transition-state theory on optB88-vdW//r2SCAN+rVV10 gives (cyclopentadienyl)tris(dimethylamido)hafnium adsorbed on a full inhibitor layer of diethyl sulfide (bound by Et2S → C2H5S* + C2H5*; 2.5 per nm²), less one molecule per cell, on bare Ru(0001) slab (surface cell area 1.57 nm², p = 10 Pa) (remark: not checked against measurements; with estimated vibrations) a log10 of the equilibrium fractional coverage by the intact molecule, ignoring reactions (250 °C) of -2.9.
ωB97M-V//r2SCAN+rVV10 gives the β-Si3N4(0001) surface bearing 6.0 NH2 and 6.0 NH per nm², with adsorbed BF3 (not dissociated, surface concentration 0.67E14 cm-2) (remark: not checked against measurements) an adsorption energy (negative if bound) of -1.44 eV.
ωB97X-D3(BJ) gives the protonolysis reaction ScCl3 + CH3CH(CH3)OH → Sc(CH3CH(CH3)O)Cl2 + HCl in the gas phase a Sc-O distance (new bond in the first product) of 1.82 Å, a Sc-O Mayer bond order (new bond in the first product) of 1.05, a Hirshfeld charge on the Sc in the first product of 0.72 e, a H-Cl distance (new bond in the second product) of 1.28 Å and a H-Cl Mayer bond order (new bond in the second product) of 0.99.
r2SCAN-D4//ωB97X-D3(BJ) predicts that the gas-phase dissociative ionization e⁻ + TiCl2Br → TiCl2 + Br⁺ + 2 e⁻ (remark: not checked against measurements) has a thermochemical threshold energy at 0 K of 15.87 eV.